Calculated properties

clean monoclinic ZrO2(-111) surface, C atom (in C6H18HfN3; bonded to 3 H and N; one of 6 alike) of the adsorbed product of the step Hf(NMe2)4 → Hf(NMe2)3* + NMe2*, adsorbed at an areal density of 0.75/nm²; r²SCAN+rVV10 (remark: the product may have lower forms); shortest bond length C-H 1.09 Å; longest bond length C-H 1.10 Å; bond length C-N 1.45 Å; height above the adsorbate-free surface's top heavy atom 4.1 Å
aqueous-phase oxidation of SiH3-SnH3 (a cluster representing SiGeSn) at the Si-Sn bond by the HO2⁻ ion, 3 extra explicit H2O, [etchant] = 1 M, multistep oxidation pathway; PBE0-D3(BJ)/SMD//B3LYP-D4 (remark: this method missed its lab check); Gibbs energy barrier at 25 °C (largest rise from the reactants or any minimum reached first) 36.4 kJ/mol; log10 of the Eyring rate per bond in s⁻¹ (25 °C, 1 mol/L of etchant) 6.4
perovskite-structured CaGeO3, Pnma, stress-free, axes a_pc ≤ b_pc ≤ c_pc; DFT (PBEsol) (remark: the same calculation in PBEsol on the r2SCAN+rVV10 structure missed its lab check); optical permittivity along a 4.51; optical permittivity along b 4.55; optical permittivity along c 4.55
OH-terminated amorphous SiO2 (4.1 OH nm⁻²), reaction [CH3O3S]* + Mo(CO)6 → [CH3O3S]Mo(CO)5* + CO at a full inhibitor layer of methanesulfonic acid (bound by MeSO3H + OH* → CH3SO3* + H2O; 3.4 per nm²), less one molecule per cell,, supercell area of 1.45 nm²; r²SCAN+rVV10 (remark: one patch of a glass that a learned potential made; the slab has a lower form); reacting Mo-O distance at the transition state 2.84 Å; reacting Mo-C distance at the transition state 3.03 Å
Hf3Ge2 in P4/mbm, relaxed using the r2SCAN functional; LAK + Boltzmann transport with a constant mean free path (remark: the same calculation in r2SCAN missed its lab check); apparent carrier density from the size of the mean Hall coefficient at 295 K 4.16 ×10²² cm⁻³; Hall mobility at 295 K per nm of mean free path 0.916 cm²/(V s)
polar Pca2₁ HfO2 containing Ca on 3.12% of cation sites together with compensating O-site vacancies on 1.56% of O sites, ε_biax = +1%, (001) film, one Hf31CaO63 SQS, monodomain, axes: 1 long, 3 along P (P = 0 in fluorite); r²SCAN+rVV10 (remark: not checked against measurements); piezoelectric constant e33 -1.59 C/m²; piezoelectric constant e31 -1.90 C/m²; piezoelectric constant e32 -1.53 C/m²; piezoelectric constant e15 -0.34 C/m²; piezoelectric constant e24 0.50 C/m²
free pair of neutral sodium and tellurium atoms, lowest-energy spin-unrestricted solution found; scalar-relativistic CCSD(T) (remark: unlike r2SCAN's); net number of unpaired spins (0.3 Å apart) 1
gaseous GeH3(iBu), name: isobutylgermane; binary-encounter-Bethe (BEB) theory on Hartree-Fock orbitals with an ωB97M-V threshold (remark: not checked against measurements); electron-impact ionization rate coefficient (Maxwellian electrons, kT = 2 eV) 2.5e-16 m³/s; electron-impact ionization rate coefficient (Maxwellian electrons, kT = 3 eV) 2.4e-15 m³/s; electron-impact ionization rate coefficient (Maxwellian electrons, kT = 5 eV) 1.8e-14 m³/s; electron-impact ionization rate coefficient (Maxwellian electrons, kT = 10 eV) 1e-13 m³/s
low-density amorphous InGaZnO4 (4.75 g/cm³), O atom (bonded to 2 Ga and 1 Zn at 1.82 to 2.10 Å), pristine, quenched model 8; LAK on r²SCAN geometries (remark: such values missed their lab check; a learned potential made the glass); quadrupole coupling C_Q of ¹⁷O 4.65 MHz
the reaction SiH4* → SiH3* + H* on Co/Si-terminated CoSi(100) precovered with 8.5 Cl per nm², 1.17 nm² cell; harmonic transition-state theory on r²SCAN+rVV10//rev-vdW-DF2 (remark: the same calculation in rev-vdW-DF2 missed its lab check on clean surfaces' barriers; the surface itself rearranges; the energy of spin polarization is rev-vdW-DF2's; the slab's lower magnetic state isn't used); log10 of the forward rate constant in s⁻¹ (200 °C) 2.5; log10 of the forward rate constant in s⁻¹ (300 °C) 3.8; log10 of the forward rate constant in s⁻¹ (400 °C) 4.8; log10 of the backward rate constant in s⁻¹ (300 °C, per site at unit coverages) 6.3; log10 of the reaction probability per collision from the gas (300 °C, if the layer doesn't block it) -8.3
clean molybdenum (110) surface, ordered monolayer of the phosphonic acid C8H19O3P (R-PO(OH)2 → RPO3* + H2, R = octyl), coverage 4.77 molecules nm⁻², 1 per surface cell; rev-vdW-DF2 (remark: this kind of calculation missed its lab check; such changes were mostly too negative); change in work function on coating -1.32 eV
amorphous In-Ga-Zn oxide (In:Ga:Zn = 1:1:4), Zn atom (neighbours O at 1.95, 2.10, 2.15, 2.16 and 2.19 Å; nearest metal Zn at 2.67 Å; 4.4 Å from the defect) at interstitial H (charge 0; as H on metal; nearest metals Zn at 1.7 Å, Zn at 1.7 Å, Zn at 3.3 Å, Ga at 3.4 Å and In at 3.5 Å); HSE06 on r²SCAN geometries (remark: a learned potential made the glass; the structure isn't a minimum in HSE06; this form is never the stable one in HSE06); net s spin on the atom (in its PAW sphere) -0.004 electrons; net p spin on the atom (in its PAW sphere) -0.002 electrons; net d spin on the atom (in its PAW sphere) 0.007 electrons